Simulation summary

| Compound | Case | Method | Remark | ⁶⁷Zn quadrupole coupling constant (C_Q) [MHz] |
|---|---|---|---|---|
| a-In-Zn-O (cation ratio In:Zn = 1:5) | Zn atom (bonded to 4 O; 3.91 Å from the defect) at interstitial H (charge +1; as a hydroxyl; nearest metals Zn at 2.3 Å, Zn at 2.4 Å, Zn at 2.5 Å, Zn at 2.6 Å and Zn at 3.1 Å) | HSE06 on r²SCAN geometries | such values missed their lab check; a learned potential made the glass | -19.8 |